Within r2SCAN meta-GGA, interstitial O at the coincidence interface of Al3Sc(111) with Si-terminated 3C-SiC(111) (energetically preferred site, 1.16 nm² of interface per solute atom, 4:13 surface cells matched at 13.9°, mismatch strain of 4.1% and 4.1% taken up by SiC) (remark: an idealized interface, with no sites tried inside the SiC) is found to have a minimum O-Si distance from the solute of 1.72 Å, a minimum O-Al distance from the solute of 1.87 Å, a minimum O-Sc distance from the solute of 2.17 Å, a Bader partial charge of the O impurity atom of -1.81 e and a V_Vor(O solute) of 11.2 Å^3.